Simulation summary

interstitial hydrogen in amorphous indium titanium oxide (In:Ti = 5:1), +1 charge, hydroxyl H on an O linked to In at 2.15, 2.21, 2.26 Å, next O at 1.7 Å from H; r²SCAN (remark: a learned potential made the glass; this method's wavenumbers just missed their lab check); harmonic vibrational frequency of the O-H stretch 3095 cm⁻¹; O–H bond distance 0.995 angstrom; Bader charge of the hydrogen atom 0.60 e